DFT results

r2SCAN meta-GGA run on 1L-WS2, recoil ejection of S from the surface, PKA: outermost S with 3 S–W bonds to the surface, direction: outward normal, cell: 1.39 nm², temperature: 0 K finished: mean length of its S-W bonds to the surface (before the kick) = 2.40 Å, pre-kick Bader charge of the kicked S = -0.63 e, average Bader charge on the bonded W neighbours prior to recoil = 1.25 e